r2SCAN predicts that NaCuZr2F11 (sodium copper zirconium fluoride) [P-1] has an elastic shear modulus of 26.6 GPa, an elastic modulus (E) of 65.0 GPa, a Poisson's ratio (μ) of 0.22, a volumetric mass density of 3.78 g/cm^3, a hydrostatic bulk modulus of 33.8 GPa and a universal anisotropy index A^U of 4.8.